Relaxed structures from a DFT study of CH3CH2I adsorbed on Rh(111) precovered with 1.9 (EtCp) per nm²

They can include metastable forms and reference structures, such as a clean host or a free molecule. Learned potentials proposed many of the starting structures, and made any amorphous part.

A slab (C23H32IRh100), relaxed in rev-vdW-DF2 with the first 50 atoms held:
156
Lattice="13.4753 0 0 -6.7377 11.67 0 0 0 25" pbc="T T F"
Rh 0 1.556 6
Rh 2.695 1.556 6
Rh 5.39 1.556 6
Rh 8.085 1.556 6
Rh 10.78 1.556 6
Rh -1.347 3.89 6
Rh 1.348 3.89 6
Rh 4.043 3.89 6
Rh 6.738 3.89 6
Rh 9.433 3.89 6
Rh -2.695 6.224 6
Rh 0 6.224 6
Rh 2.695 6.224 6
Rh 5.39 6.224 6
Rh 8.085 6.224 6
Rh -4.043 8.558 6
Rh -1.347 8.558 6
Rh 1.348 8.558 6
Rh 4.043 8.558 6
Rh 6.738 8.558 6
Rh -5.39 10.892 6
Rh -2.695 10.892 6
Rh 0 10.892 6
Rh 2.695 10.892 6
Rh 5.39 10.892 6
Rh 1.348 0.778 8.2
Rh 4.043 0.778 8.2
Rh 6.738 0.778 8.2
Rh 9.433 0.778 8.2
Rh 12.128 0.778 8.2
Rh 0 3.112 8.2
Rh 2.695 3.112 8.2
Rh 5.39 3.112 8.2
Rh 8.085 3.112 8.2
Rh 10.78 3.112 8.2
Rh -1.347 5.446 8.2
Rh 1.348 5.446 8.2
Rh 4.043 5.446 8.2
Rh 6.738 5.446 8.2
Rh 9.433 5.446 8.2
Rh -2.695 7.78 8.2
Rh 0 7.78 8.2
Rh 2.695 7.78 8.2
Rh 5.39 7.78 8.2
Rh 8.085 7.78 8.2
Rh -4.043 10.114 8.2
Rh -1.347 10.114 8.2
Rh 1.348 10.114 8.2
Rh 4.043 10.114 8.2
Rh 6.738 10.114 8.2
Rh -0.004 4.664 10.341
Rh 2.703 4.66 10.35
Rh 5.385 0.012 10.377
Rh 8.089 0.018 10.373
Rh -1.34 2.323 10.37
Rh 1.331 2.319 10.377
Rh 4.052 2.315 10.373
Rh 6.741 2.333 10.374
Rh 9.428 2.33 10.387
Rh 5.406 4.661 10.357
Rh 8.082 4.669 10.38
Rh 10.771 4.674 10.38
Rh -1.37 6.994 10.369
Rh 1.343 7.007 10.352
Rh 4.054 7.009 10.362
Rh 6.753 7.006 10.363
Rh 9.432 7 10.376
Rh -5.382 9.336 10.394
Rh -2.712 9.332 10.37
Rh 0.001 9.335 10.377
Rh 2.7 9.348 10.355
Rh 5.39 9.342 10.401
Rh -4.054 11.663 10.361
Rh 4.058 11.665 10.366
Rh 6.737 11.668 10.38
Rh 2.709 1.571 12.506
Rh 10.773 1.566 12.509
Rh -1.325 3.901 12.512
Rh 1.346 3.912 12.514
Rh 4.021 3.906 12.503
Rh 9.463 3.878 12.504
Rh 0.008 6.209 12.503
Rh 2.69 6.188 12.499
Rh 5.388 6.212 12.516
Rh 6.718 8.539 12.501
Rh -1.335 8.574 12.498
Rh -2.71 10.898 12.511
Rh -0.01 10.872 12.503
Rh 2.688 10.903 12.517
Rh 6.722 3.897 12.597
Rh 8.075 6.219 12.602
Rh 1.316 8.544 12.573
Rh 4.047 8.541 12.579
Rh -5.38 10.916 12.612
Rh 5.375 1.544 12.731
Rh 8.093 1.552 12.709
Rh -2.674 6.209 12.724
Rh -4.034 8.566 12.708
Rh 5.386 10.901 12.693
Rh 0.018 1.591 12.751
C 6.726 3.352 14.635
C 8.577 6.479 14.636
C -5.909 11.218 14.644
C 11.976 0.02 14.72
C 7.474 1.102 14.741
C 5.553 2.455 14.711
C 7.913 2.469 14.696
C 9.936 5.896 14.707
C 8.768 7.943 14.694
C -3.301 8.234 14.735
C 6.207 10.627 14.683
C 0.644 1.021 14.78
C 5.99 1.081 14.776
C 12.707 1.299 14.761
C -2.556 6.949 14.774
H 2.635 1.805 14.919
H 1.115 3.843 14.916
I 2.667 8.851 14.857
H 4.593 2.806 15.097
H 8.881 2.811 15.067
H 10.121 4.889 15.09
H 4.83 6.462 15.149
H -0.541 7.601 15.13
H 7.993 8.602 15.084
H -2.874 9.15 15.149
H 6.009 9.618 15.053
H 4.225 11.593 15.113
H 8.061 0.28 15.158
H -1.22 2.21 15.157
H 6.712 4.291 15.197
H 7.758 6.029 15.207
H -1.046 10.676 15.21
H -5.105 10.754 15.231
H -2.535 11.631 15.198
H -0.781 5.855 15.277
H 2.317 6.19 15.253
C 1.693 1.826 15.508
C -1.241 6.832 15.506
C -1.476 11.65 15.51
C 1.33 3.266 15.839
C 2.861 6.85 15.945
C 4.311 6.492 16.127
H 1.922 1.279 16.446
H 2.161 3.768 16.359
H 0.439 3.325 16.485
H 4.395 5.483 16.57
H 4.836 7.198 16.788
H 2.299 7.015 16.874
C 5.358 0.15 17.034
C -1.42 6.989 17.024
H -1.844 7.973 17.275
H 6.407 0.161 17.366
H 4.894 1.096 17.354
H -2.097 6.219 17.424
H -0.453 6.895 17.542
H -1.892 10.995 17.553

A slab (C23H32IRh100), relaxed in rev-vdW-DF2 with the first 50 atoms held:
156
Lattice="13.4753 0 0 -6.7377 11.67 0 0 0 25" pbc="T T F"
Rh 0 1.556 6
Rh 2.695 1.556 6
Rh 5.39 1.556 6
Rh 8.085 1.556 6
Rh 10.78 1.556 6
Rh -1.347 3.89 6
Rh 1.348 3.89 6
Rh 4.043 3.89 6
Rh 6.738 3.89 6
Rh 9.433 3.89 6
Rh -2.695 6.224 6
Rh 0 6.224 6
Rh 2.695 6.224 6
Rh 5.39 6.224 6
Rh 8.085 6.224 6
Rh -4.043 8.558 6
Rh -1.347 8.558 6
Rh 1.348 8.558 6
Rh 4.043 8.558 6
Rh 6.738 8.558 6
Rh -5.39 10.892 6
Rh -2.695 10.892 6
Rh 0 10.892 6
Rh 2.695 10.892 6
Rh 5.39 10.892 6
Rh 1.348 0.778 8.2
Rh 4.043 0.778 8.2
Rh 6.738 0.778 8.2
Rh 9.433 0.778 8.2
Rh 12.128 0.778 8.2
Rh 0 3.112 8.2
Rh 2.695 3.112 8.2
Rh 5.39 3.112 8.2
Rh 8.085 3.112 8.2
Rh 10.78 3.112 8.2
Rh -1.347 5.446 8.2
Rh 1.348 5.446 8.2
Rh 4.043 5.446 8.2
Rh 6.738 5.446 8.2
Rh 9.433 5.446 8.2
Rh -2.695 7.78 8.2
Rh 0 7.78 8.2
Rh 2.695 7.78 8.2
Rh 5.39 7.78 8.2
Rh 8.085 7.78 8.2
Rh -4.043 10.114 8.2
Rh -1.347 10.114 8.2
Rh 1.348 10.114 8.2
Rh 4.043 10.114 8.2
Rh 6.738 10.114 8.2
Rh 6.738 7.002 10.341
Rh 5.393 0.002 10.399
Rh 1.357 2.344 10.374
Rh 4.064 2.319 10.371
Rh 6.737 2.329 10.377
Rh 9.419 2.324 10.36
Rh 12.121 2.329 10.35
Rh 0.005 4.679 10.362
Rh 2.698 4.671 10.373
Rh 5.402 4.655 10.369
Rh 8.072 4.663 10.374
Rh 10.775 4.674 10.359
Rh -4.041 7.02 10.373
Rh -1.344 7.026 10.374
Rh 1.345 7.016 10.363
Rh 4.039 7.013 10.374
Rh -5.376 9.326 10.372
Rh -2.689 9.339 10.376
Rh -0.002 9.338 10.395
Rh 2.693 9.335 10.376
Rh 5.372 9.33 10.371
Rh -4.028 11.666 10.358
Rh 1.347 11.664 10.396
Rh 4.018 11.659 10.373
Rh 6.737 11.662 10.358
Rh -0.014 1.548 12.519
Rh 2.68 1.543 12.514
Rh 10.788 1.573 12.52
Rh -1.363 3.878 12.522
Rh 4.027 3.897 12.498
Rh 9.46 3.909 12.508
Rh -2.688 6.192 12.505
Rh -0.004 6.22 12.522
Rh 2.704 6.204 12.508
Rh 5.405 6.233 12.502
Rh 8.076 6.233 12.515
Rh 6.739 8.545 12.502
Rh -5.42 10.908 12.507
Rh -0.001 10.891 12.497
Rh 5.413 10.915 12.5
Rh 8.102 1.575 12.59
Rh 1.336 3.876 12.596
Rh 1.356 8.535 12.602
Rh -2.724 10.898 12.6
Rh 5.38 1.568 12.721
Rh 6.742 3.924 12.715
Rh -4.074 8.546 12.723
Rh -1.357 8.543 12.709
Rh 4.072 8.543 12.717
Rh 2.712 10.895 12.715
C 7.644 1.877 14.63
C 1.87 8.775 14.639
C -2.755 10.335 14.633
C 6.275 1.315 14.7
C 5.328 2.396 14.744
C 7.476 3.343 14.694
C -2.033 8.073 14.744
C 3.233 8.207 14.705
C -3.934 9.448 14.707
C -1.58 9.437 14.69
C 2.046 10.244 14.7
C 3.45 10.548 14.739
C 6.076 3.678 14.772
H 8.416 6.54 14.82
C -3.516 8.069 14.795
C 4.206 9.27 14.768
H 6.074 0.323 15.102
H 8.274 3.996 15.053
H 3.421 7.198 15.08
H -1.437 7.251 15.143
H -4.897 9.802 15.085
H -0.618 9.761 15.085
H 1.277 10.906 15.096
H 8.464 1.413 15.19
H -0.523 1.552 15.16
H 4.323 2.317 15.167
I 1.182 4.328 15.163
H 4.496 5.075 15.161
H 6.121 5.774 15.23
H 6.041 8.237 15.193
H 1.063 8.29 15.203
H 6.181 10 15.165
H -2.763 11.274 15.2
H 3.871 11.468 15.152
H 1.966 1.777 15.445
H -2.928 5.326 15.378
C 5.53 4.882 15.501
C 9.155 7 15.517
C 5.528 9.169 15.49
C 1.269 2.3 16.117
C 9.994 5.891 16.148
C -0.092 1.657 16.173
H 8.544 7.5 16.293
H 0 0.641 16.598
H 9.348 5.181 16.688
H -0.796 2.229 16.796
H -2.754 6.293 16.87
C 5.547 4.683 17.024
C 5.347 9.206 17.015
H 1.725 2.495 17.096
H 4.943 3.811 17.317
H 4.856 10.138 17.335
H 6.573 4.521 17.39
H 4.726 8.364 17.358
H 5.137 5.567 17.536
H 6.321 9.141 17.526

A slab (C23H32IRh100), relaxed in rev-vdW-DF2 with the first 50 atoms held:
156
Lattice="13.4753 0 0 -6.7377 11.67 0 0 0 25" pbc="T T F"
Rh 0 1.556 6
Rh 2.695 1.556 6
Rh 5.39 1.556 6
Rh 8.085 1.556 6
Rh 10.78 1.556 6
Rh -1.347 3.89 6
Rh 1.348 3.89 6
Rh 4.043 3.89 6
Rh 6.738 3.89 6
Rh 9.433 3.89 6
Rh -2.695 6.224 6
Rh 0 6.224 6
Rh 2.695 6.224 6
Rh 5.39 6.224 6
Rh 8.085 6.224 6
Rh -4.043 8.558 6
Rh -1.347 8.558 6
Rh 1.348 8.558 6
Rh 4.043 8.558 6
Rh 6.738 8.558 6
Rh -5.39 10.892 6
Rh -2.695 10.892 6
Rh 0 10.892 6
Rh 2.695 10.892 6
Rh 5.39 10.892 6
Rh 1.348 0.778 8.2
Rh 4.043 0.778 8.2
Rh 6.738 0.778 8.2
Rh 9.433 0.778 8.2
Rh 12.128 0.778 8.2
Rh 0 3.112 8.2
Rh 2.695 3.112 8.2
Rh 5.39 3.112 8.2
Rh 8.085 3.112 8.2
Rh 10.78 3.112 8.2
Rh -1.347 5.446 8.2
Rh 1.348 5.446 8.2
Rh 4.043 5.446 8.2
Rh 6.738 5.446 8.2
Rh 9.433 5.446 8.2
Rh -2.695 7.78 8.2
Rh 0 7.78 8.2
Rh 2.695 7.78 8.2
Rh 5.39 7.78 8.2
Rh 8.085 7.78 8.2
Rh -4.043 10.114 8.2
Rh -1.347 10.114 8.2
Rh 1.348 10.114 8.2
Rh 4.043 10.114 8.2
Rh 6.738 10.114 8.2
Rh -0.005 4.663 10.344
Rh 5.386 0.011 10.375
Rh 8.09 0.018 10.375
Rh -1.335 2.32 10.375
Rh 1.336 2.325 10.373
Rh 4.051 2.314 10.378
Rh 6.74 2.332 10.374
Rh 9.427 2.33 10.385
Rh 2.704 4.662 10.351
Rh 5.405 4.66 10.359
Rh 8.081 4.669 10.38
Rh 10.771 4.675 10.381
Rh -1.369 6.993 10.369
Rh 1.344 7.007 10.353
Rh 4.054 7.01 10.364
Rh 6.751 7.005 10.363
Rh 9.431 6.998 10.374
Rh -5.384 9.337 10.388
Rh -2.713 9.33 10.37
Rh 0.002 9.335 10.376
Rh 2.701 9.348 10.357
Rh 5.389 9.345 10.409
Rh -4.052 11.665 10.357
Rh 4.059 11.664 10.367
Rh 6.736 11.668 10.374
Rh 2.707 1.572 12.509
Rh 10.765 1.56 12.507
Rh -1.331 3.902 12.512
Rh 1.349 3.912 12.518
Rh 4.017 3.906 12.508
Rh 9.461 3.877 12.503
Rh 0.007 6.208 12.506
Rh 2.689 6.189 12.503
Rh 5.387 6.211 12.518
Rh 6.715 8.538 12.502
Rh -1.334 8.574 12.497
Rh -2.709 10.898 12.507
Rh -0.009 10.871 12.502
Rh 2.692 10.905 12.523
Rh 6.717 3.895 12.598
Rh 8.077 6.209 12.599
Rh 1.318 8.545 12.573
Rh 4.049 8.543 12.582
Rh -5.383 10.899 12.582
Rh 5.368 1.54 12.729
Rh 0.018 1.595 12.724
Rh 8.088 1.553 12.713
Rh -2.674 6.218 12.731
Rh -4.04 8.564 12.693
Rh 5.389 10.914 12.721
C 6.696 3.351 14.637
C 8.585 6.442 14.635
C -5.845 11.146 14.623
C 12.087 0.125 14.745
C 0.807 0.945 14.692
C 7.462 1.106 14.743
C 5.53 2.445 14.712
C 7.89 2.477 14.7
C 9.97 5.924 14.718
C 8.703 7.911 14.678
C -3.383 8.273 14.729
C 6.231 10.658 14.699
C 5.977 1.076 14.778
C -0.569 1.363 14.799
C -2.577 7.027 14.773
H -1.715 3.191 14.92
I 2.677 8.871 14.858
H 1.649 1.553 15.03
H 7.889 8.535 15.043
H 4.56 2.782 15.089
H 8.855 2.828 15.072
H 10.196 4.934 15.123
H -3.002 9.206 15.149
H 5.967 9.676 15.098
H 11.079 0.099 15.165
H 8.055 0.289 15.161
H 6.672 4.291 15.198
H 7.784 5.958 15.204
H -0.694 6.094 15.22
H 4.786 6.43 15.156
H -0.635 7.856 15.15
H -5.051 10.64 15.186
H -1.127 10.667 15.151
H 4.17 0.024 15.256
H 0.702 3.858 15.27
H 2.265 6.216 15.273
C -1.252 7.005 15.494
C -1.493 11.647 15.51
C -1.041 2.584 15.562
C 2.829 6.868 15.958
C 0.085 3.465 16.098
C 4.271 6.478 16.135
H 11.808 2.23 16.404
H 4.332 5.469 16.584
H -0.324 4.323 16.65
H 0.74 2.905 16.783
H 4.815 7.174 16.791
H 2.277 7.055 16.888
C 5.434 0.08 17.031
C -1.437 7.079 17.017
H 6.498 0.011 17.303
H -1.967 7.999 17.308
H 5.049 1.038 17.412
H -2.023 6.224 17.388
H -0.463 7.075 17.531
H -1.837 10.937 17.547
